{"compound": "LaRuMnSi2", "space_group": "C2", "method": "MACE-MPA-0 (machine-learned potential)", "formation enthalpy [eV/atom]": -0.7}
{"compound": "orthorhombic Pt3BiSb2", "space_group": "No. 63", "method": "MACE-MPA-0 (machine-learned potential)", "cell volume per atom [Å3/atom]": 22}
{"compound": "hexagonal LuCoPb", "space_group": "No. 194", "method": "PET-OMat-S (machine-learned potential)", "bulk elastic modulus [GPa]": 85}
{"compound": "HfNbS4", "space_group": "P-3m1", "method": "r2SCAN+rVV10", "density of states within about 0.4 eV of the Fermi energy [states/eV per atom]": 0.341}
{"compound": "orthorhombic Ti3NbSi2", "space_group": "No. 65", "method": "OFR2", "density of states within about 0.4 eV of the Fermi energy [states/eV per atom]": 0.632}
{"compound": "rhombohedral LaFeO3", "space_group": "No. 167", "system": "moments alternating up-down-up-down", "expt.": "LaFeO3 (orthorhombic perovskite, Pnma): saturation moment per atom = 0.0088 μB (single crystal, in a saturating field, weak ferromagnetic moment of canted antiferromagnet, bulk)", "method": "PBEsol+SOC", "net spin moment [μB/atom]": 0.0}
{"compound": "rhombohedral Sn7S2Se2Te3", "space_group": "No. 166", "method": "PBEsol", "cell volume per atom [Å3/atom]": 27}
{"compound": "rhombohedral PbBi2S4", "space_group": "No. 166", "method": "DD-RSH-CAM", "computed band gap E_g [eV]": 1.3}
{"compound": "triclinic KRbSe2O8F2", "space_group": "No. 1", "method": "optB88-vdW", "computed minimum direct band gap [eV]": 2.891}
{"compound": "trigonal InCdGaF6", "space_group": "No. 149", "method": "SOGGA11-X", "strong-absorption edge at α = 10 × 10⁴ cm⁻¹ [eV]": 5.874, "reflectance (589 nm) [%]": 4.505, "real part of the complex refractive index at 589 nm": 1.539, "Im(ñ) at 589 nm": 0.000, "real part of the complex refractive index at 193 nm": 1.583, "Im(ñ) at 193 nm": 0.990}
{"compound": "HfCo3B2", "space_group": "P6/mmm", "method": "OFR2", "density of states within about 0.2 eV of the Fermi energy [states/eV per atom]": 0.436}
{"compound": "tetragonal Ni2FeGaN", "space_group": "No. 123", "method": "PBEsol", "formation enthalpy [eV/atom]": -0.3}
{"compound": "triclinic C6H12AgN2O8", "space_group": "No. 2", "system": "-1.2% isotropic strain within the (001) plane", "method": "rVV10", "computed band gap E_g [eV]": 0.0}
{"compound": "CaCuO2", "space_group": "P21/m", "method": "r²SCAN", "cell volume per atom [Å3/atom]": 12}
{"compound": "trigonal Hg2ZnTe3", "space_group": "No. 164", "method": "r²SCAN", "cell volume per atom [Å3/atom]": 27}
{"compound": "cubic MoPtPdCu", "space_group": "No. 216", "method": "PBEsol", "lowest optical phonon frequency at Γ (imaginary shown as negative) [cm-1]": 111.8}
{"compound": "trigonal Sn3Zr2SSe9", "space_group": "No. 156", "method": "LDA", "computed minimum direct band gap [eV]": 0.843}
{"compound": "cubic Cs2CeCl6", "space_group": "No. 225", "expt.": "Cs2CeCl6 (phase not stated): formation enthalpy = -1974.1 kJ/mol (298 K)", "method": "PBEsol", "formation enthalpy [eV/atom]": -2.1}
{"compound": "trigonal Zn6STe5", "space_group": "No. 156", "method": "HSE06", "computed band gap E_g [eV]": 1.4}
{"compound": "tetragonal Mo3Au2", "space_group": "No. 139", "method": "PBEsol", "elastic stiffness c33 [GPa]": 303.1, "elastic stiffness c44 [GPa]": 99.12, "Poisson's ratio (Voigt–Reuss–Hill average)": 0.369}
{"compound": "hexagonal ordered Hf0.5Zr0.5", "space_group": "No. 187", "system": "+3% isotropic strain within the (0001) plane", "method": "rSCAN", "density of states within about 0.2 eV of the Fermi energy [states/eV per atom]": 0.763, "average band velocity magnitude at E_F [10⁵ m/s]": 3.915, "strain energy per atom [meV per atom]": 24.12, "direction-averaged in-plane stress σ_ip (positive for tension) [GPa]": 5.449}
{"compound": "trigonal ScTiPbN", "space_group": "No. 164", "system": "ordered P-3m1 structure with 17% unlike-atom pairs", "method": "r²SCAN", "crystal density [g/cm³]": 8.024, "nearest-neighbor distance averaged over all atoms [angstrom]": 2.385, "a [angstrom]": 3.263, "lattice constant c [angstrom]": 28.19}
{"compound": "orthorhombic Ru4Pt", "space_group": "No. 71", "system": "in the unit cell of Ru4Ni", "method": "r²SCAN", "nearest-neighbor distance averaged over all atoms [angstrom]": 2.579, "average Pt-site bond length (12 nearest neighbors) [angstrom]": 2.669}
{"compound": "rhombohedral RbLi2AsCl6", "space_group": "No. 148", "method": "PBEsol", "effective mass of electrons [mₑ]": 1.03}